NaKSe (Pnma, orthorhombic) was studied in HSE06, where its calculated VBM–CBM gap equals 3.11 eV.
Within r²SCAN+rVV10, Pt$_{3}$Ce$_{3}$Sb$_{4}$ (I-43d, cubic) is found to have a calculated VBM–CBM gap of 0.36 eV. As measured, it has a band gap of 0.08 eV.
spinel Al$_{2}$CdS$_{4}$ was studied in DD-r²SCANH with spin-orbit coupling, where its calculated VBM–CBM gap equals 3.99 eV. As measured, Al2CdS4 (tetragonal, I-4) has a band gap of 4.2 eV (approximate).
Within DD-r²SCANH with spin-orbit coupling, BeTe (F-43m, cubic) is found to have a calculated VBM–CBM gap of 2.74 eV. Measurements on BeTe (F-43m) find a band gap of 2.8 eV.